Simulation summary

| compound | space group | case | theory | remark | result |
|---|---|---|---|---|---|
| TiRh3 | Pm-3m | - | PBEsol+SOC | doubtful | mean Fermi velocity 3.908 10⁵ m/s |
| SnWO$_{5}$ | I4mm | - | LDA | - | formation energy -2.0 eV/atom |
| FeCo3 | P4/mmm | - | MACE-MPA-0 (machine-learned potential) | doubtful: it relaxed to a cell whose proportions differ from the given one's by over 8% | volume 11 Å³/atom |
| Ga$_{5}$InN$_{6}$ | R3 | - | PBEsol | - | formation energy -0.5 eV/atom |
| CdZn3S4 | P3m1 | - | Stillinger-Weber (force field) | - | bulk modulus 81 GPa |
| Cu$_{2}$CdSiSe$_{4}$ | I-4 | biaxial ε$_{∥}$ = -1.2%, (001) plane | PET-OMAD-S (machine-learned potential) | - | volume 22 Å³/atom |
| lead zirconate titanate 50/50 | P4mm | - | PBEsol | - | energy relative to the I4mm structure -7.14 meV/atom |
| CrFeO3 | R32 | - | PET-OMat-S (machine-learned potential) | - | shear modulus (Hill average) 93.79 GPa; Young's modulus (Hill average) 242.2 GPa; elastic constant C11 324.2 GPa; elastic constant C12 142.8 GPa; elastic constant C13 130.0 GPa; elastic constant C33 288.9 GPa |
| PbZn$_{5}$SeTe$_{5}$ | P3m1 | - | MACE-MPA-0 (machine-learned potential) | without LO-TO splitting | highest zone-center phonon frequency 184 cm-1 |
| ordered Hf$_{0.5}$Ti$_{0.5}$O$_{2}$ | P2/c | biaxial ε$_{∥}$ = -0.8%, (001) plane | PET-OMat-S (machine-learned potential) | - | energy relative to the unstrained cell 1.574 meV/atom; mean in-plane stress, positive in tension -2.817 GPa |
| NiAs-type titanium monosulphide | - | - | BLYP | - | density of states within about 0.2 eV of the Fermi level 0.581 states/eV per atom; mean Fermi velocity 2.561 10⁵ m/s |
| TaRuIrCo | Pmmm | ε = +3.6% along [010], all other strain components zero | vdW-DF-cx | - | calculated band gap 0.0 eV |
| WMoSe2Te2 | Pm | - | rev-vdW-DF2 | - | lattice constant a 6.079 Å; lattice constant b 3.400 Å; lattice constant c 13.60 Å; density 8.189 g/cm³; mean distance to the nearest neighbour 2.643 Å; β of the conventional cell 91.38 ° |
| VRu2O6 | C2/c | - | PBE+U | - | largest spin moment on one atom 1.520 μB |
| Ru3ZnN | Pm-3m | - | r²SCAN | - | calculated band gap 0.0 eV |
| GaB$_{3}$N$_{2}$As$_{2}$ | Pmm2 | - | rVV10 | doubtful: the gap is so narrow that the bands may be inverted | hole mass (harmonic mean over directions) 0.355 m_e |